Relaxed structures from a DFT study of Al(CH3)2Cl adsorbed on Al/Ni-terminated NiAl(110) precovered with 2.4 dmap per nm²

They can include metastable forms and reference structures, such as a clean host or a free molecule. Learned potentials proposed many of the starting structures, and made any amorphous part.

A slab (Al56C20H48N4Ni56O4), relaxed in rev-vdW-DF2 with the first 56 atoms held:
188
Lattice="14.112 0 0 -4.704 11.6418 0 0 0 27.5" pbc="T T F"
Ni 0 0 6
Ni 7.056 0 6
Al 4.704 0.832 6
Al 11.76 0.832 6
Ni 2.352 1.663 6
Ni 9.408 1.663 6
Al 0 2.495 6
Al 7.056 2.495 6
Ni 4.704 3.326 6
Ni 11.76 3.326 6
Al 2.352 4.158 6
Al 9.408 4.158 6
Ni 0 4.989 6
Ni 7.056 4.989 6
Al -2.352 5.821 6
Al 4.704 5.821 6
Ni 2.352 6.652 6
Ni 9.408 6.652 6
Al 0 7.484 6
Al 7.056 7.484 6
Ni -2.352 8.316 6
Ni 4.704 8.316 6
Al 2.352 9.147 6
Al 9.408 9.147 6
Ni 0 9.979 6
Ni 7.056 9.979 6
Al -2.352 10.81 6
Al 4.704 10.81 6
Ni 3.528 0 8.037
Ni 10.584 0 8.037
Al 1.176 0.832 8.037
Al 8.232 0.832 8.037
Ni 5.88 1.663 8.037
Ni 12.936 1.663 8.037
Al 3.528 2.495 8.037
Al 10.584 2.495 8.037
Ni 1.176 3.326 8.037
Ni 8.232 3.326 8.037
Al -1.176 4.158 8.037
Al 5.88 4.158 8.037
Ni 3.528 4.989 8.037
Ni 10.584 4.989 8.037
Al 1.176 5.821 8.037
Al 8.232 5.821 8.037
Ni -1.176 6.652 8.037
Ni 5.88 6.652 8.037
Al 3.528 7.484 8.037
Al 10.584 7.484 8.037
Ni 1.176 8.316 8.037
Ni 8.232 8.316 8.037
Al -1.176 9.147 8.037
Al 5.88 9.147 8.037
Ni -3.528 9.979 8.037
Ni 3.528 9.979 8.037
Al 1.176 10.81 8.037
Al 8.232 10.81 8.037
Al 11.775 0.842 10.032
Ni 9.408 1.633 10.048
Al 0.012 2.498 10.043
Al 7.059 2.511 10.048
Ni 11.768 3.331 10.007
Al 9.412 4.162 10.041
Al 4.702 5.812 10.037
Al 11.748 5.813 10.042
Ni 9.397 6.65 10.044
Al 7.069 7.467 10.041
Al 9.405 9.149 10.034
Al -2.365 10.835 10.045
Ni 0.024 0.015 10.054
Ni 7.085 0.015 10.056
Al 4.706 0.836 10.051
Ni 2.366 1.669 10.113
Ni 4.688 3.314 10.07
Al 2.347 4.146 10.059
Ni 0.011 5.01 10.064
Ni 2.316 6.636 10.055
Al -0.005 7.484 10.08
Ni -2.327 8.325 10.08
Ni 4.701 8.347 10.064
Al 2.338 9.146 10.057
Ni -0.027 9.961 10.083
Ni 7.028 9.977 10.062
Al 4.7 10.81 10.079
Ni 7.068 5.003 10.182
Ni 10.646 0.106 11.947
Ni 8.293 3.304 11.931
Ni 3.543 4.929 11.95
Ni 5.854 6.684 11.92
Ni 3.496 0.042 11.964
Ni 5.877 1.724 11.953
Ni 12.969 1.67 11.952
Ni 1.181 3.283 11.967
Ni 10.543 4.987 11.979
Ni -1.226 6.549 11.957
Ni 1.248 8.281 11.996
Ni 8.238 8.287 11.966
Ni -3.541 9.99 11.957
Ni 3.417 9.995 11.983
Al 10.618 2.527 12.121
Al -1.183 4.123 12.123
Al 3.521 7.421 12.097
Al 10.565 7.481 12.092
Al 8.251 10.799 12.086
Al 1.149 10.881 12.1
Al 5.964 9.062 12.163
Al -1.257 9.266 12.203
Al 8.204 0.88 12.33
Al 5.909 4.173 12.302
Al 1.203 5.736 12.371
Al 1.142 0.815 12.465
Al 3.532 2.489 12.624
Al 8.273 5.849 12.578
O -0.386 8.229 13.438
O 5.108 10.129 13.379
O 6.949 5.016 13.739
O 3.519 2.49 14.42
H 12.785 0.401 14.691
N 8.329 0.646 14.671
H 6.837 2.146 14.72
N 1.063 5.959 14.695
H 1.856 7.887 14.742
H 9.634 10.322 14.709
H 10.384 1.153 14.805
H -0.836 2.098 14.783
H 9.257 2.516 14.793
H 2.466 4.361 14.835
H 10.963 5.509 14.845
H -1.01 5.559 14.836
H 3.165 5.984 14.801
H 10.431 7.859 14.848
C 5.033 10.18 14.799
H 2.918 10.328 14.763
H 6.227 0.498 14.858
N 0.757 0.704 14.876
H 0.043 4.136 14.868
C -0.25 8.145 14.852
H 3.399 0.504 14.953
H 5.876 8.215 15.032
H 8.735 8.369 14.972
H -2.767 10.598 15.037
N 9.038 6.296 15.086
H 4.107 8.243 15.127
C 13.481 1.095 15.182
C 7.042 1.166 15.168
C 9.412 1.5 15.181
C 7.022 4.85 15.166
C -0.06 5.17 15.223
C 2.329 5.389 15.194
C 1 7.35 15.188
H -1.156 7.643 15.249
H 0.814 10.004 15.186
H -0.947 10.167 15.202
H 5.927 10.723 15.165
C 3.759 10.908 15.183
H 5.039 3.959 15.288
H 9.743 4.321 15.31
C -3.777 10.944 15.282
C 3.153 1.509 15.356
H 7.589 3.922 15.369
C 9.478 7.66 15.365
C 5.021 8.787 15.413
H 1.332 2.615 15.512
C 10.079 5.349 15.48
C -0.12 9.517 15.504
H 7.14 6.929 15.625
C 1.648 1.576 15.671
H 5.109 5.703 15.655
C 5.636 4.745 15.774
C 7.768 6.037 15.754
H 13.311 1.076 16.279
H 7.068 1.24 16.273
H 9.415 1.514 16.29
H -0.064 5.187 16.332
H 2.345 5.411 16.303
H 1.127 7.34 16.291
H 3.663 10.921 16.29
H -3.963 10.827 16.37
H 4.991 1.805 16.48
H 9.624 7.824 16.455
H 5.079 8.839 16.513
H 10.351 5.472 16.552
H -0.12 9.428 16.603
H 1.473 1.336 16.743
C 3.916 1.723 16.666
H 5.708 4.516 16.85
H 7.908 5.881 16.848
H 3.585 2.656 17.152
H 3.74 0.889 17.364

A slab (Al56C20H48N4Ni56O4), relaxed in rev-vdW-DF2 with the first 56 atoms held:
188
Lattice="14.112 0 0 -4.704 11.6418 0 0 0 27.5" pbc="T T F"
Ni 0 0 6
Ni 7.056 0 6
Al 4.704 0.832 6
Al 11.76 0.832 6
Ni 2.352 1.663 6
Ni 9.408 1.663 6
Al 0 2.495 6
Al 7.056 2.495 6
Ni 4.704 3.326 6
Ni 11.76 3.326 6
Al 2.352 4.158 6
Al 9.408 4.158 6
Ni 0 4.989 6
Ni 7.056 4.989 6
Al -2.352 5.821 6
Al 4.704 5.821 6
Ni 2.352 6.652 6
Ni 9.408 6.652 6
Al 0 7.484 6
Al 7.056 7.484 6
Ni -2.352 8.316 6
Ni 4.704 8.316 6
Al 2.352 9.147 6
Al 9.408 9.147 6
Ni 0 9.979 6
Ni 7.056 9.979 6
Al -2.352 10.81 6
Al 4.704 10.81 6
Ni 3.528 0 8.037
Ni 10.584 0 8.037
Al 1.176 0.832 8.037
Al 8.232 0.832 8.037
Ni 5.88 1.663 8.037
Ni 12.936 1.663 8.037
Al 3.528 2.495 8.037
Al 10.584 2.495 8.037
Ni 1.176 3.326 8.037
Ni 8.232 3.326 8.037
Al -1.176 4.158 8.037
Al 5.88 4.158 8.037
Ni 3.528 4.989 8.037
Ni 10.584 4.989 8.037
Al 1.176 5.821 8.037
Al 8.232 5.821 8.037
Ni -1.176 6.652 8.037
Ni 5.88 6.652 8.037
Al 3.528 7.484 8.037
Al 10.584 7.484 8.037
Ni 1.176 8.316 8.037
Ni 8.232 8.316 8.037
Al -1.176 9.147 8.037
Al 5.88 9.147 8.037
Ni -3.528 9.979 8.037
Ni 3.528 9.979 8.037
Al 1.176 10.81 8.037
Al 8.232 10.81 8.037
Al 4.711 0.834 10.05
Al 11.786 0.847 10.004
Ni 9.411 1.645 10.028
Al 0.012 2.497 10.042
Al 7.061 2.505 10.047
Ni 11.762 3.329 10.012
Al 9.409 4.165 10.044
Al 4.699 5.808 10.037
Al 11.743 5.812 10.037
Ni 2.31 6.64 10.048
Ni 9.395 6.648 10.037
Al 7.065 7.476 10.039
Al 9.397 9.148 10.038
Ni 7.032 9.981 10.041
Al -2.366 10.835 10.047
Ni 0.017 0.01 10.068
Ni 7.096 0.01 10.062
Ni 2.365 1.668 10.116
Ni 4.686 3.312 10.069
Al 2.341 4.146 10.055
Ni 0.007 5.011 10.064
Al -0.008 7.487 10.081
Ni -2.333 8.327 10.078
Ni 4.706 8.341 10.091
Al 2.356 9.152 10.077
Ni -0.02 9.961 10.085
Al 4.7 10.805 10.093
Ni 7.07 4.999 10.168
Ni 10.662 0.109 11.898
Ni 5.893 1.714 11.95
Ni 12.954 1.667 11.945
Ni 8.286 3.296 11.93
Ni 3.528 4.923 11.946
Ni -1.242 6.549 11.946
Ni 5.868 6.692 11.902
Ni 3.503 0.044 11.96
Ni 1.172 3.281 11.966
Ni 10.539 4.991 11.982
Ni 1.252 8.28 11.996
Ni 8.214 8.281 11.966
Ni -3.562 9.993 11.959
Ni 3.49 10.012 12.039
Al 10.609 2.529 12.133
Al -1.188 4.122 12.122
Al 3.512 7.393 12.099
Al 10.555 7.484 12.085
Al 8.211 10.788 12.112
Al 1.168 10.875 12.092
Al 5.931 9.118 12.245
Al -1.268 9.271 12.193
Al 5.894 4.169 12.279
Al 8.237 0.86 12.372
Al 1.185 5.738 12.377
Al 1.139 0.812 12.469
Al 3.534 2.484 12.615
Al 8.277 5.85 12.603
O -0.362 8.271 13.429
O 6.924 4.989 13.716
O 4.819 9.437 13.68
H 5.754 11.169 14.294
O 3.503 2.523 14.407
H 12.819 0.313 14.697
N 8.245 0.709 14.688
H 9.035 2.642 14.744
N 0.978 5.966 14.701
H 9.755 10.294 14.69
C 5.11 10.368 14.724
H 6.144 0.44 14.779
H 13.251 2.03 14.765
H 6.674 2.124 14.757
H 2.342 4.334 14.819
H -1.111 5.637 14.801
H 10.473 7.775 14.835
H 1.855 7.858 14.775
C -0.246 8.198 14.844
H 8.816 8.405 14.79
N 0.783 0.696 14.872
H 10.25 1.372 14.947
H -0.108 4.178 14.874
H 10.825 5.391 14.934
H 3.065 5.945 14.859
H 2.983 10.339 14.91
H 3.446 0.567 15.049
N 8.955 6.327 15.04
H -0.818 10.271 15.107
H -2.671 10.643 15.076
C 13.493 1.038 15.175
C 6.912 1.128 15.156
C 9.228 1.669 15.217
H 4.854 4.191 15.227
C 6.881 4.973 15.154
C -0.182 5.221 15.213
C 2.214 5.35 15.212
C 0.966 7.356 15.199
H -1.176 7.736 15.234
H 0.921 9.981 15.232
C 3.81 10.994 15.225
C 9.471 7.672 15.281
C -3.702 10.944 15.285
C 3.15 1.582 15.385
H 4.999 5.966 15.385
H 7.048 7.082 15.355
H 6.815 9.258 15.437
H 1.289 2.63 15.493
H 7.38 4.048 15.499
H 9.507 4.333 15.454
C 9.912 5.343 15.546
C -0.066 9.569 15.485
C 7.633 6.196 15.65
C 1.637 1.603 15.669
C 5.455 5.004 15.662
C 5.878 9.669 15.837
H 13.326 1.025 16.273
H 6.894 1.142 16.264
H 9.141 1.75 16.319
H -0.208 5.25 16.321
H 2.206 5.337 16.321
H 1.072 7.337 16.305
H 5.284 8.841 16.259
H 3.802 11.057 16.333
H 9.542 7.884 16.37
H -3.919 10.82 16.367
H 4.945 2.041 16.523
H 10.158 5.537 16.613
H -0.154 9.504 16.581
H 6.125 10.375 16.646
H 1.453 1.369 16.74
C 3.873 1.902 16.698
H 5.439 4.905 16.76
H 7.699 6.178 16.761
H 3.479 2.836 17.133
H 3.735 1.093 17.433

A slab (Al56C20H48N4Ni56O4), relaxed in rev-vdW-DF2 with the first 56 atoms held:
188
Lattice="14.112 0 0 -4.704 11.6418 0 0 0 27.5" pbc="T T F"
Ni 0 0 6
Ni 7.056 0 6
Al 4.704 0.832 6
Al 11.76 0.832 6
Ni 2.352 1.663 6
Ni 9.408 1.663 6
Al 0 2.495 6
Al 7.056 2.495 6
Ni 4.704 3.326 6
Ni 11.76 3.326 6
Al 2.352 4.158 6
Al 9.408 4.158 6
Ni 0 4.989 6
Ni 7.056 4.989 6
Al -2.352 5.821 6
Al 4.704 5.821 6
Ni 2.352 6.652 6
Ni 9.408 6.652 6
Al 0 7.484 6
Al 7.056 7.484 6
Ni -2.352 8.316 6
Ni 4.704 8.316 6
Al 2.352 9.147 6
Al 9.408 9.147 6
Ni 0 9.979 6
Ni 7.056 9.979 6
Al -2.352 10.81 6
Al 4.704 10.81 6
Ni 3.528 0 8.037
Ni 10.584 0 8.037
Al 1.176 0.832 8.037
Al 8.232 0.832 8.037
Ni 5.88 1.663 8.037
Ni 12.936 1.663 8.037
Al 3.528 2.495 8.037
Al 10.584 2.495 8.037
Ni 1.176 3.326 8.037
Ni 8.232 3.326 8.037
Al -1.176 4.158 8.037
Al 5.88 4.158 8.037
Ni 3.528 4.989 8.037
Ni 10.584 4.989 8.037
Al 1.176 5.821 8.037
Al 8.232 5.821 8.037
Ni -1.176 6.652 8.037
Ni 5.88 6.652 8.037
Al 3.528 7.484 8.037
Al 10.584 7.484 8.037
Ni 1.176 8.316 8.037
Ni 8.232 8.316 8.037
Al -1.176 9.147 8.037
Al 5.88 9.147 8.037
Ni -3.528 9.979 8.037
Ni 3.528 9.979 8.037
Al 1.176 10.81 8.037
Al 8.232 10.81 8.037
Al 11.771 0.831 10.04
Ni 9.408 1.63 10.044
Al 7.052 2.508 10.017
Ni 4.715 3.339 10.016
Al 2.375 4.181 10.041
Al 9.414 4.164 10.042
Al -2.347 5.831 10.049
Al 4.696 5.824 10.039
Ni 9.403 6.648 10.024
Ni 2.339 6.656 10.014
Ni 4.697 8.342 10.045
Al 9.398 9.14 10.028
Al -2.336 10.793 10.04
Ni 0.028 0.019 10.068
Al 4.71 0.836 10.056
Ni 2.331 1.67 10.06
Al 0.015 2.506 10.085
Ni 11.806 3.345 10.058
Ni -0.005 4.986 10.077
Al -0.015 7.485 10.058
Al 7.041 7.462 10.059
Ni -2.339 8.334 10.069
Al 2.331 9.136 10.074
Ni 0.006 9.986 10.133
Ni 7.017 9.955 10.059
Al 4.693 10.814 10.059
Ni 7.037 4.972 10.177
Ni 2.33 11.616 10.167
Ni 5.904 1.759 11.941
Ni 8.23 3.307 11.916
Ni 5.796 6.651 11.947
Ni 8.233 8.268 11.947
Ni -3.539 9.958 11.936
Ni 12.865 1.678 11.967
Ni 1.272 3.456 11.953
Ni 3.602 4.999 11.992
Ni 10.591 5.014 11.961
Ni -1.187 6.652 11.991
Ni 1.096 8.308 11.991
Ni 3.53 9.887 11.953
Ni -1.174 11.622 11.95
Ni 5.98 11.622 11.961
Al 3.566 2.497 12.088
Al 10.579 2.541 12.076
Al 10.57 7.463 12.14
Al 8.244 10.759 12.077
Al 1.26 0.742 12.176
Al 8.172 0.946 12.152
Al 1.194 5.865 12.164
Al 3.477 7.469 12.153
Al -1.187 4.184 12.344
Al 8.23 5.828 12.279
Al 5.925 9.087 12.332
Al -1.229 9.136 12.465
Al 1.152 10.833 12.455
Al 5.863 4.141 12.734
O 4.336 11.491 13.334
O 0.375 1.713 13.45
O 7.265 5.076 13.77
O 1.397 11.013 14.237
H -3.233 10.392 14.593
H 12.063 1.93 14.666
N -1.129 3.78 14.742
H 7.496 7.988 14.696
N 5.923 9.4 14.684
H 6.556 11.39 14.706
C 0.027 1.473 14.8
H 3.983 2.094 14.785
H 10.884 3.813 14.849
H 0.947 4.146 14.816
H 3.285 4.383 14.783
H 11.635 5.405 14.832
H 10.593 8.655 14.79
N -1.48 9.227 14.798
H 8.011 9.671 14.849
H -0.956 11.252 14.792
C 4.42 11.425 14.759
H 13.74 0.433 14.878
H 5.69 1.659 14.941
H 5.06 7.503 14.858
H 3.889 8.823 14.875
N 5.27 3.742 15.043
H -0.076 5.567 15.038
H -1.782 7.176 15.008
H 1.103 9.127 14.997
H 8.035 1.6 15.054
H 9.799 1.827 15.094
H -0.087 7.67 15.143
C -2.892 9.493 15.127
H 3.569 10.812 15.079
C 5.739 10.792 15.149
C 12.947 2.36 15.166
C 11.738 4.389 15.232
C 7.168 5.316 15.178
C 4.882 8.518 15.234
C 7.243 8.949 15.162
C 0.862 10.183 15.24
C 4.914 2.342 15.316
C 0.026 4.506 15.29
H 4.399 5.662 15.269
H 6.53 6.205 15.333
H 9.061 6.37 15.287
C -0.672 10.343 15.349
H 1.974 0.789 15.425
C 8.979 1.157 15.395
C 4.146 4.608 15.43
C -1.113 7.945 15.414
C 1.241 1.55 15.724
H 1.74 2.525 15.687
H 7.19 3.247 15.693
H 9.141 4.65 15.739
C 6.494 4.093 15.779
C 8.528 5.559 15.806
H -3.009 9.628 16.223
H 12.785 2.311 16.265
H 11.715 4.403 16.342
H 4.903 8.523 16.343
H 7.243 8.861 16.267
H 5.84 10.818 16.256
H 4.756 2.188 16.404
H 0.086 4.39 16.391
H -0.97 10.477 16.411
H 8.962 1.077 16.494
H 3.88 4.449 16.496
H -1.218 7.989 16.517
H 2.567 10.332 16.613
C 1.483 10.504 16.606
H 0.941 1.349 16.765
H 6.276 4.252 16.856
H 8.417 5.835 16.868
H 1.299 11.557 16.874
H 1.038 9.866 17.387

A slab (Al56C20H48N4Ni56O4), relaxed in rev-vdW-DF2 with the first 56 atoms held:
188
Lattice="14.112 0 0 -4.704 11.6418 0 0 0 27.5" pbc="T T F"
Ni 0 0 6
Ni 7.056 0 6
Al 4.704 0.832 6
Al 11.76 0.832 6
Ni 2.352 1.663 6
Ni 9.408 1.663 6
Al 0 2.495 6
Al 7.056 2.495 6
Ni 4.704 3.326 6
Ni 11.76 3.326 6
Al 2.352 4.158 6
Al 9.408 4.158 6
Ni 0 4.989 6
Ni 7.056 4.989 6
Al -2.352 5.821 6
Al 4.704 5.821 6
Ni 2.352 6.652 6
Ni 9.408 6.652 6
Al 0 7.484 6
Al 7.056 7.484 6
Ni -2.352 8.316 6
Ni 4.704 8.316 6
Al 2.352 9.147 6
Al 9.408 9.147 6
Ni 0 9.979 6
Ni 7.056 9.979 6
Al -2.352 10.81 6
Al 4.704 10.81 6
Ni 3.528 0 8.037
Ni 10.584 0 8.037
Al 1.176 0.832 8.037
Al 8.232 0.832 8.037
Ni 5.88 1.663 8.037
Ni 12.936 1.663 8.037
Al 3.528 2.495 8.037
Al 10.584 2.495 8.037
Ni 1.176 3.326 8.037
Ni 8.232 3.326 8.037
Al -1.176 4.158 8.037
Al 5.88 4.158 8.037
Ni 3.528 4.989 8.037
Ni 10.584 4.989 8.037
Al 1.176 5.821 8.037
Al 8.232 5.821 8.037
Ni -1.176 6.652 8.037
Ni 5.88 6.652 8.037
Al 3.528 7.484 8.037
Al 10.584 7.484 8.037
Ni 1.176 8.316 8.037
Ni 8.232 8.316 8.037
Al -1.176 9.147 8.037
Al 5.88 9.147 8.037
Ni -3.528 9.979 8.037
Ni 3.528 9.979 8.037
Al 1.176 10.81 8.037
Al 8.232 10.81 8.037
Al 11.775 0.841 10.032
Ni 9.408 1.632 10.048
Al 0.012 2.497 10.043
Al 7.059 2.51 10.05
Ni 11.767 3.33 10.007
Al 9.411 4.161 10.041
Al 4.702 5.811 10.037
Al 11.748 5.812 10.043
Ni 9.397 6.649 10.043
Al 7.069 7.466 10.04
Al 9.405 9.147 10.034
Al -2.365 10.834 10.045
Ni 0.024 0.014 10.054
Ni 7.085 0.014 10.056
Al 4.706 0.835 10.051
Ni 2.366 1.668 10.113
Ni 4.689 3.313 10.07
Al 2.347 4.145 10.059
Ni 0.012 5.009 10.064
Ni 2.317 6.635 10.056
Al -0.005 7.483 10.08
Ni -2.326 8.323 10.08
Ni 4.702 8.346 10.063
Al 2.338 9.145 10.057
Ni -0.027 9.96 10.083
Ni 7.029 9.976 10.061
Al 4.7 10.809 10.08
Ni 7.069 5.002 10.181
Ni 10.646 0.105 11.947
Ni 8.293 3.304 11.932
Ni 3.543 4.926 11.95
Ni 5.857 6.683 11.919
Ni 3.496 0.04 11.964
Ni 5.878 1.722 11.954
Ni 12.969 1.669 11.951
Ni 1.181 3.281 11.968
Ni 10.54 4.986 11.98
Ni -1.224 6.548 11.959
Ni 1.249 8.279 11.995
Ni 8.238 8.284 11.966
Ni -3.541 9.988 11.957
Ni 3.417 9.993 11.984
Al 10.618 2.526 12.122
Al -1.183 4.122 12.123
Al 3.523 7.419 12.097
Al 10.565 7.479 12.092
Al 8.251 10.797 12.085
Al 1.149 10.879 12.1
Al 5.965 9.059 12.161
Al -1.256 9.264 12.203
Al 8.204 0.879 12.33
Al 5.909 4.171 12.303
Al 1.205 5.734 12.372
Al 1.14 0.812 12.464
Al 3.531 2.486 12.629
Al 8.271 5.849 12.593
O -0.386 8.222 13.436
O 5.111 10.127 13.378
O 6.94 5.012 13.744
O 3.519 2.481 14.426
H 12.772 0.402 14.687
N 8.329 0.638 14.675
H 6.826 2.127 14.722
N 1.071 5.957 14.695
H 1.857 7.888 14.741
H 9.617 10.32 14.713
H 10.381 1.156 14.811
H -0.846 2.099 14.776
H 9.246 2.512 14.799
H 2.479 4.363 14.838
H 10.961 5.544 14.833
H -1.001 5.551 14.839
H 3.173 5.988 14.801
H 10.388 7.881 14.847
C 5.043 10.179 14.798
H 2.927 10.316 14.77
H 3.378 0.491 14.942
H 6.228 0.475 14.862
N 0.744 0.701 14.874
H 0.055 4.131 14.868
C -0.251 8.139 14.851
H 5.902 8.22 15.03
H 8.686 8.363 14.981
H -2.784 10.593 15.042
N 9.023 6.294 15.087
H 4.133 8.235 15.135
C 7.038 1.149 15.171
C 13.469 1.095 15.177
C 9.407 1.498 15.187
C 7.027 4.822 15.168
C -0.049 5.164 15.224
C 2.339 5.391 15.194
C 1.002 7.348 15.187
H -1.154 7.632 15.247
H 0.805 10.001 15.185
H -0.957 10.157 15.201
H 5.936 10.728 15.159
C 3.766 10.9 15.187
H 5.054 3.907 15.293
H 7.608 3.9 15.35
H 9.767 4.33 15.296
C -3.793 10.942 15.284
C 3.142 1.495 15.353
C 9.442 7.665 15.368
C 5.044 8.786 15.415
H 1.327 2.614 15.496
C 10.084 5.364 15.47
C -0.127 9.51 15.503
C 1.637 1.574 15.666
H 5.109 5.644 15.695
H 7.121 6.894 15.658
C 5.649 4.69 15.787
C 7.763 6.009 15.766
H 13.298 1.079 16.274
H 7.064 1.224 16.277
H 9.408 1.512 16.296
H -0.052 5.18 16.333
H 2.355 5.416 16.303
H 1.129 7.34 16.291
H 3.675 10.913 16.294
H -3.981 10.828 16.372
H 4.981 1.754 16.487
H 10.357 5.487 16.542
H 9.589 7.826 16.459
H 5.108 8.841 16.514
H -0.127 9.421 16.602
H 1.457 1.344 16.738
C 3.904 1.69 16.667
H 5.736 4.439 16.857
H 7.92 5.839 16.855
H 3.586 2.625 17.158
H 3.71 0.854 17.359

A slab (Al57C22ClH54N4Ni56O4), relaxed in rev-vdW-DF2 with the first 56 atoms held:
198
Lattice="14.112 0 0 -4.704 11.6418 0 0 0 27.5" pbc="T T F"
Ni 0 0 6
Ni 7.056 0 6
Al 4.704 0.832 6
Al 11.76 0.832 6
Ni 2.352 1.663 6
Ni 9.408 1.663 6
Al 0 2.495 6
Al 7.056 2.495 6
Ni 4.704 3.326 6
Ni 11.76 3.326 6
Al 2.352 4.158 6
Al 9.408 4.158 6
Ni 0 4.989 6
Ni 7.056 4.989 6
Al -2.352 5.821 6
Al 4.704 5.821 6
Ni 2.352 6.652 6
Ni 9.408 6.652 6
Al 0 7.484 6
Al 7.056 7.484 6
Ni -2.352 8.316 6
Ni 4.704 8.316 6
Al 2.352 9.147 6
Al 9.408 9.147 6
Ni 0 9.979 6
Ni 7.056 9.979 6
Al -2.352 10.81 6
Al 4.704 10.81 6
Ni 3.528 0 8.037
Ni 10.584 0 8.037
Al 1.176 0.832 8.037
Al 8.232 0.832 8.037
Ni 5.88 1.663 8.037
Ni 12.936 1.663 8.037
Al 3.528 2.495 8.037
Al 10.584 2.495 8.037
Ni 1.176 3.326 8.037
Ni 8.232 3.326 8.037
Al -1.176 4.158 8.037
Al 5.88 4.158 8.037
Ni 3.528 4.989 8.037
Ni 10.584 4.989 8.037
Al 1.176 5.821 8.037
Al 8.232 5.821 8.037
Ni -1.176 6.652 8.037
Ni 5.88 6.652 8.037
Al 3.528 7.484 8.037
Al 10.584 7.484 8.037
Ni 1.176 8.316 8.037
Ni 8.232 8.316 8.037
Al -1.176 9.147 8.037
Al 5.88 9.147 8.037
Ni -3.528 9.979 8.037
Ni 3.528 9.979 8.037
Al 1.176 10.81 8.037
Al 8.232 10.81 8.037
Ni 14.106 0.001 10.041
Al 4.703 0.822 10.019
Ni 2.361 1.666 10.001
Al 0.027 2.509 10.002
Al 9.426 4.165 10.045
Al -2.344 5.825 10.039
Al 4.688 5.789 10.049
Ni -2.346 8.338 10
Ni 4.677 8.282 9.997
Al 2.347 9.13 10.031
Al 9.403 9.154 10.037
Al 4.685 10.789 10.042
Ni 2.323 11.611 10.006
Al 11.764 0.836 10.101
Ni 9.438 1.667 10.088
Al 7.05 2.48 10.056
Ni 4.716 3.32 10.063
Ni 11.786 3.318 10.053
Al 2.367 4.157 10.057
Ni 2.369 6.609 10.053
Ni 9.389 6.648 10.105
Al 0.013 7.49 10.058
Al 7.06 7.487 10.089
Ni 7.061 10.014 10.106
Al -2.338 10.816 10.071
Ni 0.003 4.996 10.167
Ni 7.053 4.995 10.152
Ni 0.028 9.988 10.174
Ni 3.582 0.073 11.95
Ni 13.068 1.745 11.92
Ni 1.226 3.25 11.912
Ni 8.266 3.325 11.915
Ni 5.801 6.593 11.932
Ni -1.214 6.72 11.931
Ni 1.247 8.284 11.946
Ni 5.83 1.554 11.96
Ni 10.629 5 11.962
Ni 8.277 8.412 11.971
Ni 3.436 9.948 11.962
Ni -3.568 9.985 11.957
Ni 5.846 11.534 11.962
Al 8.174 0.806 12.06
Ni 3.534 4.949 12.084
Al 10.621 7.529 12.13
Al 5.81 9.089 12.071
Al 1.215 0.805 12.156
Al 3.542 2.49 12.188
Al 3.522 7.458 12.207
Al -1.217 9.159 12.216
Al 10.624 2.541 12.251
Al 5.897 4.077 12.286
Al -1.148 4.174 12.303
Al 1.207 5.801 12.277
Al 8.283 5.807 12.339
Al 8.216 10.86 12.397
Al 1.223 10.803 12.795
O 10.25 1.237 13.54
O -0.05 5.149 13.61
O -0.215 9.794 13.683
O 8.147 6.692 13.889
H 12.705 1.41 14.544
Al 3.876 4.68 14.526
H 10.471 5.456 14.624
H 5.972 9.997 14.582
N 7.86 10.967 14.589
H 8.026 0.746 14.743
Cl 6.202 4.153 14.686
H 7.384 8.923 14.692
H 9.627 9.835 14.771
C 10.622 0.992 14.899
H 0.556 2.885 14.853
H 3.535 9.973 14.855
H -2.251 10.859 14.941
H 6.44 1.514 14.978
C 0.185 5.016 15.042
C 6.967 9.879 15.034
N 1.72 11.04 14.958
H -4.275 11.597 14.967
C 12.097 0.654 15.07
H 2.951 2.206 15.053
H 2.116 8.956 15.142
C -0.4 9.809 15.115
H 10.011 0.139 15.246
H 9.033 4.587 15.212
H 1.24 5.293 15.2
C 8.775 6.708 15.168
H -1.084 6.762 15.158
H 4.496 7.127 15.156
H 9.401 7.626 15.223
H -2.448 9.101 15.157
C 9.187 10.743 15.201
C 7.076 0.675 15.287
H -1.125 3.343 15.252
H 4.578 0.283 15.37
C -0.066 3.575 15.441
C 9.652 5.481 15.363
C 2.578 9.918 15.395
H 10.881 3.075 15.457
H 0.001 8.86 15.517
C -1.86 9.978 15.47
H 9.22 2.475 15.616
C 3.275 3.097 15.619
C 3.825 6.37 15.598
C 0.406 10.992 15.623
H 2.822 6.822 15.674
C 10.275 2.206 15.752
C -0.698 5.987 15.844
H 6.75 7.094 15.806
H 6.892 9.868 16.135
H 12.325 0.713 16.154
H 4.141 2.802 16.237
H -1.584 5.429 16.231
H 2.459 3.353 16.315
C 7.701 6.81 16.278
H 9.087 10.633 16.298
H 7.276 0.736 16.374
H 10.076 5.445 16.378
H 0.126 3.417 16.512
H 2.75 9.968 16.487
H 4.177 6.161 16.626
H -1.986 10.126 16.554
H 7.536 5.803 16.729
H 0.525 10.942 16.724
H 10.452 2 16.82
N 0.009 6.661 16.942
H -1.575 8.033 17.122
H 1.561 5.247 17.248
N 8.002 7.796 17.32
H 10.089 7.509 17.367
H 5.965 8.168 17.676
C 0.773 5.767 17.806
C -0.952 7.393 17.756
C 9.226 7.503 18.047
C 6.876 7.907 18.234
H 0.129 5.01 18.311
H -1.631 6.709 18.316
H -0.424 8.024 18.487
H 1.263 6.367 18.587
H 9.196 6.512 18.559
H 6.674 6.956 18.78
H 9.392 8.277 18.812
H 7.074 8.693 18.979
